Simulation summary

We ran r²SCAN on NbTaZr2N4 (Pmm2) and found that its largest N–ligand distance in the first coordination shell is 2.306 angstrom.

We ran GGA-PBEsol on ZrHf3C2N2 (Pm) (-0.5% uniaxial strain along [001]) and found that its largest N–ligand distance in the first coordination shell is 2.312 angstrom and its mean transverse strain ε_trans is 0.110 %.

When Ti6CN5 (P2/m) (+1.5% uniaxial strain along [010]) is calculated with r²SCAN, the largest N–ligand distance in the first coordination shell is 2.163 angstrom and the mean transverse strain ε_trans is -0.332 %.

We ran GGA-PBEsol on Ga3AlB2N6 (Cm) (at 4 GPa) and found that its largest N–ligand distance in the first coordination shell is 2.036 angstrom and its volumetric strain is -1.726 %.

When GaB5N4P2 (Amm2) (at 0.5 GPa) is calculated with PBE+D3(BJ), the largest N–ligand distance in the first coordination shell is 1.590 angstrom and the volumetric strain is -1.678 %.

When Ge2N2O (Cmc2_1) (+1% uniaxial strain along [010]) is calculated with GGA-PBEsol, the largest N–ligand distance in the first coordination shell is 1.850 angstrom and the mean transverse strain ε_trans is -0.136 %.

When Rb2N2O3Se2S (Pm) (+0.8% biaxial strain in the (001) plane) is calculated with GGA-PBEsol, the largest N–ligand distance in the first coordination shell is 1.250 angstrom and the lattice strain perpendicular to the (001) planes is -0.307 %.

When Sc4YN5 (Immm) (-1.5% biaxial strain in the (001) plane) is calculated with GGA-PBE, the largest N–ligand distance in the first coordination shell is 2.371 angstrom and the lattice strain perpendicular to the (001) planes is 0.728 %.

When orthorhombic ZnSiN2 (Pna21) (-1% biaxial strain in the (010) plane) is calculated with GGA-PBE, the largest N–ligand distance in the first coordination shell is 1.759 angstrom and the lattice strain perpendicular to the (010) planes is 0.709 %.

We ran GGA-PBE on MoWLa2N6 (Pmm2) (-1.2% uniaxial strain along [010]) and found that its largest N–ligand distance in the first coordination shell is 2.016 angstrom and its mean transverse strain ε_trans is 0.735 %.

We ran GGA-PBEsol on HfGe4SiN8 (C2/m) (-1.5% uniaxial strain along [001]) and found that its largest N–ligand distance in the first coordination shell is 2.111 angstrom and its mean transverse strain ε_trans is 0.333 %.

We ran GGA-PBE on VW2Ti3N6 (Amm2) (at 2 GPa) and found that its largest N–ligand distance in the first coordination shell is 2.179 angstrom and its volumetric strain is -0.646 %.

We ran GGA-PBE on Ga2ScYN4 (Cm) (at 3 GPa) and found that its largest N–ligand distance in the first coordination shell is 2.329 angstrom and its volumetric strain is -2.004 %.

When NbScLi4N4 (P2/m) (-3% uniaxial strain along [100]) is calculated with GGA-PBEsol, the largest N–ligand distance in the first coordination shell is 2.217 angstrom and the mean transverse strain ε_trans is 0.444 %.

When AlGa2Sc3N6 (Cm) (at 4 GPa) is calculated with r²SCAN, the largest N–ligand distance in the first coordination shell is 2.144 angstrom and the volumetric strain is -2.639 %.

When SnGe3Si2N8 (Pm) (-0.5% biaxial strain in the (001) plane) is calculated with GGA-PBE, the largest N–ligand distance in the first coordination shell is 2.025 angstrom and the lattice strain perpendicular to the (001) planes is 0.301 %.

When ordered Ge1.5Si1.5N4 (C2) (-2% biaxial strain in the (010) plane) is calculated with GGA-PBEsol, the largest N–ligand distance in the first coordination shell is 1.855 angstrom and the lattice strain perpendicular to the (010) planes is 2.275 %.

When ordered Mo0.375W0.625N (C2/m) (-1.2% uniaxial strain along [001]) is calculated with GGA-PBE, the largest N–ligand distance in the first coordination shell is 2.201 angstrom and the mean transverse strain ε_trans is 0.339 %.

When ordered Ga0.25Al0.75N (Pm) (-1% biaxial strain in the (010) plane) is calculated with GGA-PBEsol, the largest N–ligand distance in the first coordination shell is 1.947 angstrom and the lattice strain perpendicular to the (010) planes is 0.675 %.

When ZrHfN (Cmmm) is calculated with GGA-PBEsol, the largest N–ligand distance in the first coordination shell is 2.251 angstrom.

When Nb3Ta3CN5 (Cm) (-1.6% biaxial strain in the (001) plane) is calculated with GGA-PBEsol, the largest N–ligand distance in the first coordination shell is 2.216 angstrom and the lattice strain perpendicular to the (001) planes is 1.098 %.

We ran GGA-PBE on Ti5CN4 (Immm) (-2.4% uniaxial strain along [001]) and found that its largest N–ligand distance in the first coordination shell is 2.138 angstrom and its mean transverse strain ε_trans is 0.549 %.

When ordered Si2.75Ge0.25N4 (P1) is calculated with r²SCAN, the largest N–ligand distance in the first coordination shell is 1.836 angstrom.

We ran GGA-PBE on ordered Ga0.625Al0.375N (Cm) (+2.4% biaxial strain in the (001) plane) and found that its largest N–ligand distance in the first coordination shell is 2.011 angstrom and its lattice strain perpendicular to the (001) planes is -1.116 %.